DFT results

According to DFT-PBEsol, hexagonal Zr3Ni2PdAl3 (P-62m, hexagonal) has a volume of 16.2 Å³/atom.

According to sX-LDA, the (101) surface of Rb2PdBr4Cl2 (I4/mmm) (11.8 Å film) has an electron affinity of 5.63 eV.

According to r2SCAN+rVV10, the (010) face of monoclinic LiCrGe2O6 (C2/c, monoclinic) (thickness t = 8.5 Å) has an ionization energy of 5.45 eV.

At the hybrid DFT (HSE06) level, orthorhombic NiBiTe (Pmn2_1, orthorhombic) shows a calculated band gap of 0.00 eV.

At the r2SCAN+SOC level, a substitutional Sb impurity at the Se site (site 2 of 2) in 4H(b)-tantalum(IV) selenide (1 of 32 replaced) (remark: doubtful: it includes the strain energy of another functional's geometry) shows a substitution energy of 2.20 eV.

According to DFT (r2SCAN), a neutral Hf-on-Al antisite (site 2 of 2) in Sr3Al2Hf3O12 (R3) (40-atom cell) has a mean outward shift of the defect site's first shell of neighbours of 0.114 Å and a largest shift of a host atom of 0.162 Å.

According to HSEsol, a substitutional Zr impurity at the Cr site (12-fold site) in cubic Cr23C6 (Fm-3m, cubic) (1 of 23 replaced) has a density of states within about 0.4 eV of the Fermi level of 0.482 states/eV per atom.

According to vdW-DF-cx, a substitutional Sn impurity at the Ga site (site 2 of 4) in monoclinic Sr3Ga8 (C2/m, monoclinic) (1 of 24 replaced) has a density of states within about 0.4 eV of the Fermi level of 0.357 states/eV per atom.

According to hybrid DFT (HSE06), the (100) face of tetragonal BaMgBiH (P4/nmm, tetragonal) (thickness t = 7.1 Å) has a calculated band gap of 1.09 eV.

According to TM, a substitutional Mo impurity at the Ta site in cubic ScTaCr4 (F-43m, cubic) (with 12.5% molybdenum) has a density of states within about 0.4 eV of the Fermi level of 0.644 states/eV per atom.

According to DFT-PBEsol, the (001) face of orthorhombic Fe2Ni (Cmcm, orthorhombic) (thickness t = 8.5 Å) has a density of states within about 0.2 eV of the Fermi level of 1.021 states/eV per atom, a spin polarisation near the Fermi level of -51.18 % and a largest spin moment on one atom of 2.916 μB.

According to DFT (r2SCAN), a substitutional Fe impurity at the Al site (site 3 of 3) in orthorhombic TiAl2 (Cmmm, orthorhombic) (1 of 24 replaced) has a density of states within about 0.4 eV of the Fermi level of 0.493 states/eV per atom, a spin polarisation near the Fermi level of -1.19 %, a net spin moment of the cell of 2.318 μB and a largest spin moment on one atom of 2.566 μB.